DFT results

CuAu-ordered GaAlAs2 in P-4m2, interstitial Co, an ordered alloy
functional: DD-RSH-CAM
remark: a lower state may be missing; less sure for a partly filled d or f shell; this method missed its lab check
E(+/2+) - E$_{VBM}$: 0.43 eV
E$_{CBM}$ - E(+/2+): 1.58 eV

rutile SnO$_{2}$, point defect $\mathrm{In_{Sn}}$
functional: HSE06
remark: the carriers may be the host's own; a charge may not be stable; the host's gap may be too narrow; not checked against measurements
E(0/+) - E$_{VBM}$: 0.22 eV